Formula  Space group  Case  Functional  Remark  Result
wurtzite AlN  P63mc  Hf on Al's site next to Si on Al's site, charge -1, spin 1/2, about Cs symmetry, nucleus: N with 1 Si at 1.85 Å, 3 Al at 1.86 to 1.93 Å and 1 Hf at 2.93 Å, 2.93 Å from the atom with the most spin  PBEsol on HSE06 geometries  -  a_iso(¹⁴N) 0.89 MHz; axial part b of the ¹⁴N hyperfine interaction (A∥ = a_iso + 2b) 1.31 MHz; ¹⁴N nuclear quadrupole coupling constant 0.66 MHz; ∫(ρ↑ − ρ↓) dV over the atom's Voronoi cell 0.040 electrons
Ca/Ta co-substituted Pca2₁ HfO2 (Ca on 3.12% of cation sites, Ta on 6.25% of cation sites)  -  fully relaxed (zero stress), one Hf29Ta2CaO64 SQS realization, single ferroelectric domain, Voigt axes 1 ∥ long lattice vector and 3 ∥ P counted from fluorite  LDA  not checked against measurements  e33 -1.44 C/m2; e31 -1.31 C/m2; e32 -1.35 C/m2; e15 -0.15 C/m2; e24 0.73 C/m2
ordered Hf0.5Zr0.5O2  Pc, monoclinic  N_i, spin magnetic moments of 1 and 0 μB in charge states -2 and -3, respectively  HSE06  one charge is never the lowest (negative U); the same atoms are lower as another defect; such energies were too low in their lab check  classical (Franck-Condon) emission energy for radiative electron capture at charge -2 1.19 eV; Franck-Condon photoionization energy for electron release from charge -3 4.33 eV
amorphous Ga-Zn oxide (Ga:Zn = 1:5)  -  Zn atom (bonded to 4 O; 3.34 Å from the defect) at an O vacancy (charge 0; the missing O was bonded to 1 Ga and 3 Zn; nearest metals Ga at 1.5 Å, Zn at 1.6 Å, Zn at 2.7 Å, Zn at 2.8 Å and Zn at 3.1 Å)  r2SCAN  not checked against measurements; a learned potential made the glass; with the core hole its sign may differ  Zn 1s binding energy shift in the initial-state approximation, relative to the Zn mean in the pristine film 0.08 eV; initial-state Zn 1s core-level binding energy shift relative to the same atom in the defect-free structure 0.00 eV